First-principles data

r2SCAN+rVV10 run on MgBeTe2 (I-42d) finished: theoretical energy band gap = 2.5 eV
DFT-HSE06 run on orthorhombic VPbCsSe4 (P212121) finished: theoretical energy band gap = 1.7 eV
DFT-HSE06 run on rhombohedral Hf5Pt2Ni3Ac4Ge4As2F10 (R3m) finished: theoretical energy band gap = 0.4 eV
r2SCAN+U+rVV10 run on orthorhombic CrO3 (Ama2) finished: theoretical smallest valence-to-conduction band separation at the same k-point = 2.32 eV; vs experimental value: optical gap 2.0 eV
r2SCAN+U run on Na2MnP5O15 (P21/m) finished: maximum local magnetic moment = 3.37 μ_B, spontaneous magnetization = 0.00 T, FM stabilisation energy against the most favourable competing order = -3 meV per magnetic atom
DFT-r2SCAN run on monoclinic MoBaS3 (P21/m) finished: calculated density = 4.20 g/cc
DFT-r2SCAN run on Ti2Sn (P63/mmc) finished: shear elastic modulus = 67 GPa, elastic modulus (E) = 170 GPa
DFT-r2SCAN run on hexagonal RhSF (P63mc) finished: calculated density = 5.31 g/cc, energy above the lowest-energy combination of other phases = -61 meV atom⁻¹, cohesion energy = 4.30 eV per atom